r²SCAN predicts that a (100)-oriented surface of TiCrN [P4/nmm] (7.3 Å thin film) (remark: doubtful) has a density of states within about 0.2 eV of the Fermi energy of 0.459 states/eV per atom, a spin polarisation in the vicinity of the Fermi level of -0.05 % and a largest atomic spin magnetic moment of 2.674 μB.

mBEEF gives a (010)-oriented surface of titanium monoaluminide [Pmma] (13.5 Å thin film) a density of states within about 0.2 eV of the Fermi energy of 0.973 states/eV per atom.

r²SCAN gives a (110)-oriented surface of ordered PdIn0.75Al0.25 [P4/mmm] (6.6 Å thin film) a density of states within about 0.2 eV of the Fermi energy of 0.483 states/eV per atom.

GGA-PBEsol predicts that a (10-11)-oriented surface of Y4Ir2Pd [R-3m] (4.1 Å thin film) has a density of states within about 0.2 eV of the Fermi energy of 0.751 states/eV per atom.

GGA-PBEsol predicts that the (100) surface of Ag8In2Sn [C2/m] (14.3 Å film) (remark: doubtful) has a density of states within about 0.2 eV of the Fermi energy of 0.346 states/eV per atom.

r²SCAN+D3(BJ) gives an ultrathin sheet of ZrVSnSe6 [Cm] (1 layer thick) a density of states within about 0.2 eV of the Fermi energy of 0.308 states/eV per atom and a largest atomic spin magnetic moment of 1.457 μB.

r²SCAN-L predicts that La2Ag2O5 [C2/m] has a density of states within about 0.2 eV of the Fermi energy of 0.281 states/eV per atom.

GGA-PBEsol predicts that the (100) surface of Ru5Rh [C2/m] (12.3 Å film) has a density of states within about 0.2 eV of the Fermi energy of 1.004 states/eV per atom.

r²SCAN+SOC gives a (110)-oriented surface of La2RuPd [Fm-3m] (7.5 Å thin film) a density of states within about 0.2 eV of the Fermi energy of 0.760 states/eV per atom.

GGA-PBEsol predicts that the (11-20) surface of RuCo3Ni3 [R3m] (3.8 Å film) has a density of states within about 0.2 eV of the Fermi energy of 1.590 states/eV per atom, a spin polarisation in the vicinity of the Fermi level of -60.22 % and a largest atomic spin magnetic moment of 1.918 μB.

r²SCAN predicts that the (110) surface of MnFe3 [P4/mmm] (5.9 Å film) has a density of states within about 0.2 eV of the Fermi energy of 0.906 states/eV per atom, a spin polarisation in the vicinity of the Fermi level of -53.93 % and a largest atomic spin magnetic moment of 3.336 μB.

GGA-PBEsol predicts that a (100)-oriented surface of LiSr2RuO6 [I4/m] (10.9 Å thin film) has a density of states within about 0.2 eV of the Fermi energy of 0.437 states/eV per atom, a spin polarisation in the vicinity of the Fermi level of 84.89 % and a largest atomic spin magnetic moment of 0.853 μB.

r²SCAN+D3(BJ) predicts that a (10-10)-oriented surface of Sc3ZnGa3Ge2 [P-62m] (11.8 Å thin film) has a density of states within about 0.2 eV of the Fermi energy of 0.396 states/eV per atom.

GGA-PBEsol predicts that a (11-20)-oriented surface of 3R-calcium digermanide (3.9 Å thin film) has a density of states within about 0.2 eV of the Fermi energy of 0.411 states/eV per atom.

GGA-PBEsol predicts that Nb4V2C3 [P31m] has a density of states within about 0.2 eV of the Fermi energy of 0.565 states/eV per atom.

r²SCAN+SOC gives a (010)-oriented surface of Sr2CaGa2Ge2 [Immm] (9.2 Å thin film) a density of states within about 0.2 eV of the Fermi energy of 0.498 states/eV per atom.

HSE gives a (100)-oriented surface of Y5SnSe4 [I4/m] (13.7 Å thin film) (remark: doubtful) a density of states within about 0.2 eV of the Fermi energy of 0.374 states/eV per atom.

r²SCAN+rVV10 gives Hf2CrN3 [Immm] a density of states within about 0.2 eV of the Fermi energy of 0.245 states/eV per atom, a spin polarisation in the vicinity of the Fermi level of -10.93 % and a largest atomic spin magnetic moment of 2.688 μB.

rMS-RPBEl predicts that the (110) surface of Hf2Ti3CN4 [I4mm] (4.4 Å film) (remark: doubtful) has a density of states within about 0.2 eV of the Fermi energy of 0.426 states/eV per atom.

HISS predicts that a slab model of the (001) surface of MgZrSn (film thickness ~8 Å, plane indexed on the ordered lattice, Pb replacing the outermost Sn atoms) has a density of states within about 0.2 eV of the Fermi energy of 0.380 states/eV per atom.

GGA-PBEsol gives MgPtAgGa [F-43m] a density of states within about 0.2 eV of the Fermi energy of 0.303 states/eV per atom, a mean Fermi velocity ⟨vF⟩ of 10.79 10⁵ m/s, a Voigt–Reuss–Hill shear modulus of 31.00 GPa, a Young's modulus (Voigt–Reuss–Hill average) of 86.01 GPa, an elastic constant C11 of 140.5 GPa and an elastic constant C12 of 120.3 GPa.

rev-vdW-DF2 predicts that a slab model of the (110) surface of Zr2NbIn (around 12 Å in thickness) has a density of states within about 0.2 eV of the Fermi energy of 1.128 states/eV per atom.

r²SCAN predicts that a (11-20)-oriented surface of Sc2Au4ZnGa [R-3m] (11.5 Å thin film) has a density of states within about 0.2 eV of the Fermi energy of 0.516 states/eV per atom.

HSE gives a (101)-oriented surface of Sc3Ru2Al [P4/mmm] (12.3 Å thin film) a density of states within about 0.2 eV of the Fermi energy of 0.486 states/eV per atom.